DFT results

Task: estimate the RPBE-D3//r²SCAN+rVV10 result for trisilylamine adsorbed on chlorinated monoclinic HfO2(-111), with 2.3 terminal Cl and 6.9 bridging Cl per nm² (molecular adsorption, coverage 0.76 nm⁻²) (remark: not checked against measurements).
Answer: Ead (negative values indicate attraction to the surface) -0.45 eV

Q: What does HSE06-D3//r²SCAN+rVV10 give for atomic F adsorbed on Si(111), with one F on each top Si atom (coverage of 0.87 nm⁻²) (remark: not checked against measurements; an idealized termination; a bond of the surface opens)?
A: The Ead (negative values indicate attraction to the surface) is -3.24 eV and the adsorption energy using one-half the total energy of free F2 as the zero is -2.47 eV.

Task: estimate the HSE06-D3//r²SCAN+rVV10 result for HexSH adsorbed on amorphous Al2O3 with 7.2 OH per nm² (molecular adsorption, coverage 0.45 nm⁻²) (remark: not checked against measurements; one small patch, and a learned potential made the glass; the surface is metastable, as it has a lower form).
Answer: Ead (negative values indicate attraction to the surface) -1.16 eV

Task: estimate the rev-vdW-DF2//r²SCAN+rVV10 result for H2O adsorbed on Ge(100)-(2×1) with one OH and one H per dimer, all OH on the same side of the row (molecular adsorption, coverage 0.78 nm⁻²) (remark: not checked against measurements).
Answer: Ead (negative values indicate attraction to the surface) -0.66 eV

Q: What does rev-vdW-DF2 give for SiMeCl3 adsorbed on bare Mo(110) (coverage 0.89 per nm², intact) (remark: the same calculation in r2SCAN+rVV10 missed its lab check; at best metastable, as a reacted form is lower in r2SCAN+rVV10)?
A: The Ead (negative values indicate attraction to the surface) is -0.70 eV.

Q: What does HSE06-D3//r²SCAN+rVV10 give for MeSH adsorbed on 4H-SiC(0001), with one OH on each top Si atom (coverage 1.02 per nm², intact) (remark: not checked against measurements; an idealized termination)?
A: The Ead (negative values indicate attraction to the surface) is -0.34 eV.

Task: estimate the RPBE//rev-vdW-DF2 result for SiH3OC(CF3)(CHC(CF3)(O)) adsorbed on the Rh(211) surface (remark: the same calculation in rev-vdW-DF2 missed its lab check; some starts fell apart, so it may be short-lived).
Answer: adsorption energy, with more negative values meaning stronger binding -0.46 eV and formation energy w.r.t. H2O(g), CH4(g), SiH4(g), HF(g) and H2(g) 10.86 eV

Q: What does RPBE//rev-vdW-DF2 give for SiBr4 on Si-terminated tetragonal MoSi2(112) (remark: the same calculation in rev-vdW-DF2 missed its lab check)?
A: The adsorption energy, with more negative values meaning stronger binding is 0.26 eV and the reaction energy to form it from the gases HBr, SiH4 and H2 is -2.37 eV.